Simulation summary

| Formula | Space group | System | Method | Remark | Result |
|---|---|---|---|---|---|
| InPS4 | I-4, no. 82 | tin incorporated on the phosphorus sublattice, sublattice concentration 1/5 | GGA-PBEsol | doubtful: it includes the strain energy of another functional's geometry | substitution energy 1.48 eV |
| InSe(010) surface | Pnnm, no. 58 | 22.1 Å thick film | GGA-PBEsol | - | surface energy 0.60 J/m2 |
| InAlN2 | P3m1, no. 156 | neutral indium-site vacancy, periodic cell with 36 atoms | GGA-PBEsol | - | mean outward shift of the defect site's first shell of neighbours 0.041 Å; largest shift of a host atom 0.226 Å |
| Na2LiGa3S3Se3 | P31m | (10-10) surface, 11.1 Å film | GGA-PBE | doubtful: the cells may differ in a second way, such as a distortion that only some of them made, so their differences needn't come from the stated change | ionization energy 6.02 eV |
| Ge2InSbTe5 | Cm, no. 8 | - | r²SCAN | - | calculated band gap 0.35 eV |
| Mg2ZnAl2Si3N8 | Pm | - | GGA-PBEsol | - | hole mass (harmonic mean over directions) 0.975 m_e; energy of mixing from Zn3Al2Si3N8 and Mg3Al2Si3N8 in the Pm structure -1.187 meV/atom |
| MnCoB4 | Pmm2 | (110) surface, 7.1 Å film | DFT-LDA | doubtful: it includes the strain energy of another functional's geometry | surface energy 3.00 J/m2 |
| WMoS3Se | P3m1, no. 156 | bismuth incorporated on the selenium sublattice, sublattice concentration 1/4 | DFT-LDA | doubtful | net spin moment of the cell 0.000 μB; largest spin moment on one atom 0.000 μB |